| compound | symmetry | case | theory | remark | result |
|---|---|---|---|---|---|
| Cu2MgSnSSe3 | Cm | - | r2SCAN+rVV10 | - | atomic volume 22.8 Å³/atom |
| Al₄BAs₅ | R3m | - | PET-OMAD-S (machine-learned potential) | - | elastic modulus C44 35.84 GPa; isotropic Poisson ratio (VRH) 0.275; empirically estimated Vickers hardness 6.010 GPa; longitudinal acoustic velocity (polycrystalline average) 5.743 km/s; polycrystalline transverse sound velocity 3.199 km/s; Debye temperature (elastic) 384.0 K |
| SrIrRhO₆ | P312 | - | LDA | - | mean density of states in a window of roughly ±0.2 eV centred on EF 0.945 states/eV per atom; largest atomic spin magnetic moment 0.001 μB |
| Ti2SSeTe2 | P3m1 | - | r2SCAN+rVV10 | - | minimum optical phonon frequency ω_min at the Γ point (imaginary modes negative) 23.07 cm^-1 |
| In6NP4As | R3 | -2% biaxial strain in the (0001) plane | GFN1-xTB (tight binding) | without LO-TO splitting | maximum zone-center phonon frequency (no LO-TO splitting) 391 cm^-1 |
| TiRuPtAl | I4̄m2 | - | PET-OMat-S (machine-learned potential) | - | highest zone-center phonon frequency of the computed cell 369.2 cm^-1 |
| KSnSeS₂ | P1 | - | LDA | - | E_f -0.72 eV/atom |
| SrCaBr₂ | R3̄m | uniaxial strain ∥ [11̄00]: -1.5% | PBEsol | - | atomic volume 37.6 Å³/atom |
| TiSn₂Se₆ | C2/m | - | SCAN | - | calculated VBM–CBM gap 0.00 eV |
| KTlCu₂Cl₄ | I222 | - | HSE06 | doubtful | atomic volume 28.5 Å³/atom |
| Mg₃Ga₃Si₂TaO₁₄ | P321 | - | r2SCAN | doubtful | directionally averaged hole effective mass (harmonic mean) 5.670 m_0 |
| MgLaIr₂Ge₂ | P3̄m1 | - | SevenNet-l3i5 (machine-learned potential) | - | incompressibility 104 GPa |